DFT results

Task: estimate the rev-vdW-DF2 result for one Cs atom on free-standing monolayer 1H-TaS2 with one Ta vacancy (where it lands, in a periodic sheet of 47 atoms).
Answer: work function on the side with the atom 4.27 eV

Task: estimate the rev-vdW-DF2 result for an adlayer of acac on Al-terminated RuAl(100) (1.07 nm² cell, acac: acetylacetonate).
Answer: work function at a coverage of 0.9 per nm² 3.94 eV, average QTAIM (Bader) charge per adsorbate at 0.9 nm⁻² -2.34 e, work function at a coverage of 2.8 per nm² 3.03 eV, average QTAIM (Bader) charge per adsorbate at 2.8 nm⁻² -1.47 e, work function at a coverage of 3.7 per nm² 2.61 eV and average QTAIM (Bader) charge per adsorbate at 3.7 nm⁻² -1.49 e

Task: estimate the DFT-r2SCAN result for an isolated [110] nanowire with a diameter of 1.69 nm, made of Ir (Fm-3m) (43 atoms per period) (remark: this method missed its lab check on elements' work functions).
Answer: work function Φ 5.35 eV

Task: estimate the r2SCAN+rVV10 result for an inhibitor layer of butylamine (bound by BuNH2 → C4H10N* + ½ H2) on bare Ru(0001) slab (surface cell area 1.57 nm², 0.6 molecules nm⁻²).
Answer: Φ 4.24 eV

Q: What does DFT-r2SCAN give for an isolated [2-1-10] nanowire with a diameter of 2.12 nm, made of Os (P6₃/mmc) (69 atoms per period) (remark: this method missed its lab check on elements' work functions)?
A: The work function Φ is 5.15 eV.

Task: estimate the rev-vdW-DF2 result for I-covered NiAl(100) surface with Al termination (atomic I adlayer) (periodic surface cell of 1.0 square nanometres).
Answer: work function at a coverage of 4.0 per nm² 4.34 eV, average QTAIM (Bader) charge per adsorbate at 4.0 nm⁻² -0.72 e, work function at a coverage of 5.0 per nm² 4.34 eV, average QTAIM (Bader) charge per adsorbate at 5.0 nm⁻² -0.70 e, work function at a coverage of 6.0 per nm² 4.49 eV and average QTAIM (Bader) charge per adsorbate at 6.0 nm⁻² -0.68 e

Q: What does rev-vdW-DF2 give for an adlayer of Cp on Si-terminated MnP-type RhSi(011) (axes b < a < c) (periodic surface cell of 1.58 square nanometres)?
A: The work function at a coverage of 2.5 per nm² is 4.30 eV, the average QTAIM (Bader) charge per adsorbate at 2.5 nm⁻² is -0.87 e, the work function at a coverage of 3.2 per nm² is 4.40 eV, the average QTAIM (Bader) charge per adsorbate at 3.2 nm⁻² is -0.70 e, the work function at a coverage of 3.8 per nm² is 4.44 eV and the average QTAIM (Bader) charge per adsorbate at 3.8 nm⁻² is -0.68 e.

Q: What does r2SCAN+rVV10 give for pseudomorphic Re on Ir(110) (1 monolayer)?
A: The Φ is 4.46 eV, the d_min(first layer–Ir_sub) is 2.57 Å, the net atomic charge from Bader analysis, per first-layer atom is 0.43 e, the size of the outermost atomic layer's Hirshfeld spin moment, per atom is 0.00 μ_B and the top-layer d-band centroid relative to the Fermi energy is -1.17 eV.

Q: What does rev-vdW-DF2 give for an adlayer of (CH₃)₃CN on the Si termination of Mo₃Si(110) (periodic surface cell of 2.03 square nanometres) (remark: the surface itself rearranges; a forced packing, past saturation; may be far too high, as forms that rebuild the surface were set aside)?
A: The work function at a coverage of 4.9 per nm² is 3.32 eV and the average QTAIM (Bader) charge per adsorbate at 4.9 nm⁻² is -1.09 e.

Q: What does r2SCAN+rVV10 give for an inhibitor layer of butanal (bound by butanal → C4H7O* + H*) on bare C54-TiSi2(001) (1.57 nm² cell, 0.6 molecules per nm²) (remark: the slab has a lower form)?
A: The Φ is 3.63 eV.

Q: What does rev-vdW-DF2 give for an adlayer of CH on Al/Sc-terminated Al3Sc(111) (1.16 nm² cell) (remark: the surface itself rearranges; lies above a mixture of thinner and denser layers in rev-vdW-DF2)?
A: The work function at a coverage of 6.9 per nm² is 3.38 eV.

Q: What does RPBE on rescaled r2SCAN geometries give for an isolated [110] nanowire with a diameter of 1.24 nm, made of TaP (I4₁md) (36-atom Ta₁₈P₁₈ repeat unit) (remark: this method missed its lab check on elements' work functions; partly reconstructed from the ideal cut)?
A: The work function Φ is 4.33 eV.

Task: estimate the RPBE//r2SCAN+rVV10 result for S-covered Mo(100) at a coverage of 15.2 S atoms/nm², starting from the clean surface (in-plane supercell area: 0.79 nm2) (remark: a rebuilt layer, which a real surface needn't reach; r2SCAN+rVV10 missed its lab check on level shifts; r2SCAN+rVV10's magnetism here may be an artefact).
Answer: Φ 5.00 eV and modification-induced work function change, ΔΦ 1.10 eV

Task: estimate the r2SCAN+rVV10 result for coherently strained Cu on Ag(110) (2 ML film) (remark: two layers have merged into one denser, buckled layer).
Answer: Φ 4.63 eV, d_min(first layer–Ag_sub) 2.67 Å, net atomic charge from Bader analysis, per first-layer atom 0.01 e, size of the outermost atomic layer's Hirshfeld spin moment, per atom 0.00 μ_B and top-layer d-band centroid relative to the Fermi energy -2.26 eV

Q: What does rev-vdW-DF2 give for an adlayer of SiF on the Si termination of CoSi₂(111) (periodic surface cell of 1.12 square nanometres)?
A: The work function at a coverage of 8.1 per nm² is 5.76 eV, the average QTAIM (Bader) charge per adsorbate at 8.1 nm⁻² is 0.07 e, the work function at a coverage of 9.0 per nm² is 5.96 eV, the average QTAIM (Bader) charge per adsorbate at 9.0 nm⁻² is 0.06 e, the work function at a coverage of 9.9 per nm² is 5.98 eV and the average QTAIM (Bader) charge per adsorbate at 9.9 nm⁻² is 0.07 e.

Task: estimate the DFT-r2SCAN result for a freestanding 3.98 nm thick membrane with (0001) surface orientation, made of MoP (P-6m2) (25 atomic planes thick, molybdenum outermost on each side) (remark: this method missed its lab check on elements' work functions).
Answer: work function Φ 4.13 eV